Computed values

* MgBe2P2 (space group P-3m1): hybrid DFT (HSE06) (remark: doubtful: it includes the strain energy of another functional's geometry) enthalpy of formation -0.56 eV/atom
* In3Al4P4As3 (space group R3m): DD-r2SCANH calculated E_g 1.79 eV
* hafnium nickel silicide (HfNi2Si2) (space group I4/mmm): N12 wavenumber of the lowest-lying optical phonon at the Brillouin zone centre (negative if imaginary) 147.6 cm⁻¹
* MoVS2Se2 (space group P3m1): HSE12s largest local magnetic moment (spin contribution) 1.199 μ_B